GGA-PBEsol gives the point defect H_i× in rock salt FNa (No. 225) (32-atom cell) a greatest distance moved by any host atom of 0.099 Å.